Task: estimate the DFT (r2SCAN) result for cubic CaHfO3 (remark: doubtful).
Answer: hole mass (harmonic mean over directions) 1.253 m_e

Task: estimate the DFT (r2SCAN) result for WTeO6 (P4mm) (remark: doubtful).
Answer: hole mass (harmonic mean over directions) 1.399 m_e

Task: estimate the optB88-vdW result for MgLa2P2Te (#187).
Answer: hole mass (harmonic mean over directions) 0.540 m_e

Q: What does DFT-PBEsol give for the scandium gallium oxide ScGaO3 (#161) (-1% uniaxial strain along [0001]) (remark: doubtful)?
A: The hole mass (harmonic mean over directions) is 1.964 m_e.